an antiparallel bilayer of SnSe2 in AbC AcB stacking, sites lettered from the bottom, anions in capitals by rev-vdW-DF2 with spin-orbit coupling (remark: not checked against measurements) → calculated E_gap 0.50 eV
antipolar o-ZrO2 (Pbca) containing 6.25% La and 6.25% Al on a cation basis plus compensating V_O on 3.12% of the O sublattice, fully relaxed Zr28La2Al2O62 supercell, one special quasi-random structure by HSE06 on r2SCAN+rVV10 geometries (remark: not checked against measurements) → calculated E_gap (counting any defect levels) 5.16 eV
zinc blende ZnO with uncompensated vacancies on 6.25% of the O sites, stress-free, Zn48O45 cell by DFT (LDA) (remark: the same calculation in HSE06 missed its lab check) → calculated E_gap (counting any defect levels) 1.56 eV
P21/c monoclinic phase of HfO2 with Mg dopants at 3.12% of cation sites and charge-neutralizing O vacancies at 1.56% of sites, Hf31MgO63 SQS supercell, one configuration, matched to the polar phase's (111) plane at -3% biaxial strain, own lowest-energy orientation by DFT (r2SCAN) (remark: not checked against measurements; the monoclinic phase is strongly distorted) → calculated E_gap (counting any defect levels) 4.59 eV
rock salt ZnO with Cd on 25% of the cation sites, stress-free, one quasi-random Zn36Cd12O48 cell by HSE06 on r2SCAN+rVV10 geometries (remark: this method missed its lab check) → calculated E_gap (counting any defect levels) 1.94 eV
P21/c monoclinic phase of HfO2 with Nd dopants at 6.25% of cation sites and charge-neutralizing O vacancies at 1.56% of sites, fully relaxed Hf30Nd2O63 supercell, one special quasi-random structure by DFT-PBEsol (remark: not checked against measurements; 4f levels left out) → calculated E_gap (counting any defect levels) 3.52 eV
rocksalt-structured Al0.75Sc0.25N with 8.33% of its cation sites taken by Zn and 8.33% by Si, fully relaxed Al28Sc12Si4Zn4N48 supercell, one special quasi-random structure by DFT (LDA) (remark: the same calculation in HSE06 missed its lab check) → calculated E_gap (counting any defect levels) 0.82 eV
non-polar orthorhombic (Pbcn) HfO2 with Al on 12.5% of the cation sites and compensating vacancies on 3.12% of the O sites, with the dopants clustered on neighbouring sites, Hf28Al4O62 periodic cell, no epitaxial constraint, relaxed lattice by HSE06 on r2SCAN+rVV10 geometries (remark: not checked against measurements) → calculated E_gap (counting any defect levels) 5.71 eV
rutile TiO2 with 1 Zr for Ti in 8 formula units, (110) film at +2% biaxial strain, space group Cm by HSE06 on r2SCAN+rVV10 geometries (remark: not checked against measurements; for one orientation of the dopants; its symmetry isn't settled) → calculated E_gap 3.59 eV
Pca2₁ Hf0.5Zr0.5O2 with 12.5% Ce on the cation sites, (001)-oriented film at +2% biaxial strain, single Hf14Zr14Ce4O64 special quasirandom structure by DFT-PBEsol (remark: not checked against measurements) → calculated E_gap (counting any defect levels) 1.93 eV
Gd/F co-substituted tetragonal ZrO2 of space group P42/nmc, with Gd on 12.5% of cation sites and F on 6.25% of anion sites, fully relaxed Zr28Gd4O60F4 supercell, one special quasi-random structure by DFT (LDA) (remark: not checked against measurements; 4f levels left out) → calculated E_gap (counting any defect levels) 4.02 eV
P21/c monoclinic phase of Hf0.5Zr0.5O2 with Ga dopants at 12.5% of cation sites and charge-neutralizing O vacancies at 3.12% of sites, Hf14Zr14Ga4O62 SQS supercell, one configuration, matched to the polar phase's (001) plane at 0% biaxial strain, own lowest-energy orientation by r2SCAN+rVV10 (remark: not checked against measurements) → calculated E_gap (counting any defect levels) 4.18 eV
monoclinic P21/c HfO2 co-doped with Al (6.25%) and Nb (6.25%) on the cation sublattice, fully relaxed Hf28Al2Nb2O64 supercell, one special quasi-random structure by HSE06 on r2SCAN+rVV10 geometries (remark: not checked against measurements) → calculated E_gap (counting any defect levels) 4.54 eV
few-layer WSe2 (5 layers, AbA CaC AcA CaC AbA stacking order), stacking order: bottom → top, anions: uppercase by rev-vdW-DF2 (remark: not checked against measurements) → calculated E_gap 1.04 eV
antipolar orthorhombic (Pbca) Hf0.5Zr0.5O2 doped with 6.25 cat.% La, charge-compensated by oxygen vacancies on 1.56% of the O sites, Hf15Zr15La2O63 SQS supercell, one configuration, matched to the polar phase's (001) plane at -1% biaxial strain, own lowest-energy orientation by r2SCAN+rVV10 (remark: not checked against measurements) → calculated E_gap (counting any defect levels) 4.08 eV
cerium-doped Hf0.5Zr0.5O2, monoclinic P21/c polymorph, 6.25% cation-site doping, Hf15Zr15Ce2O64 SQS supercell, one configuration, matched to the polar phase's (001) plane at +1% biaxial strain, own lowest-energy orientation by DFT-PBEsol (remark: not checked against measurements) → calculated E_gap (counting any defect levels) 2.20 eV
Pca2₁ ZrO2 with 6.25% Ti on the cation sites, biaxially strained (-2%) (001) film, single Zr30Ti2O64 SQS, coherent polarization reversal, O-crossing path through Pbcm (cation planes traversed) by HSE06 on r2SCAN+rVV10 geometries → calculated E_gap (at the transition state) 4.79 eV
α-In2Se3 homobilayer in the AbBcA BaCcB configuration with both tetrahedrally coordinated sides at the outer surfaces, in-plane lattice strained -1% along both axes, site letters run upward, cations lowercase and anions uppercase by rev-vdW-DF2 with spin-orbit coupling (remark: not checked against measurements; a layer's own planes slip at some shifts, so it may keep its form only by symmetry) → calculated E_gap 0.46 eV
P42/nmc-phase Hf0.5Zr0.5O2 whose cation sites are 6.25% Y and whose O sites are 1.56% vacant, the vacancies compensating the dopant, Hf15Zr15Y2O63 SQS supercell, one configuration, matched to the polar phase's (111) plane at -2% biaxial strain, own lowest-energy orientation by DFT-PBEsol (remark: not checked against measurements; the tetragonal cell is distorted, and is tetragonal only on average) → calculated E_gap (counting any defect levels) 4.14 eV
In-doped layered hexagonal AlN (8.33% of cation sites, layers held flat), Al44In4N48 SQS supercell, one configuration, coherent with wurtzite (0001) at 0% biaxial strain by DFT (r2SCAN) (remark: the same calculation in HSE06 missed its lab check) → calculated E_gap (counting any defect levels) 3.48 eV
polar orthorhombic (Pca21) ZrO2 with Ni on 6.25% of the cation sites and compensating vacancies on 3.12% of the O sites, stress-free, one quasi-random Zr30Ni2O62 cell, uniform polarization reversal with oxygen crossing the cation planes, through Pbcm by HSE06 on r2SCAN+rVV10 geometries → calculated E_gap (at the transition state) 4.51 eV
rutile TiO2 supercell (8 formula units) containing 2 interstitial H plus 1 Sr substituting for Ti, minimum-energy configuration among those examined, no residual stress, sp. gr. Cm by DD-PBE0 on r2SCAN+rVV10 geometries (remark: not checked against measurements; the rutile cell is partly reconstructed) → calculated E_gap 4.20 eV
BeO in Fm-3m by r2SCAN+rVV10 (remark: this method missed its lab check; the rock-salt cell is probably only metastable; the structure is a saddle, not a minimum) → calculated E_gap 9.44 eV; vs lab value: BeO (wurtzite, P63mc): band gap = 10.63 eV (77 K, direct)
5-layer stack of BN in Ab Bc Cb Ba Ab stacking, stacking order: bottom → top, anions: uppercase by DFT (LDA) (remark: not checked against measurements) → calculated E_gap 3.87 eV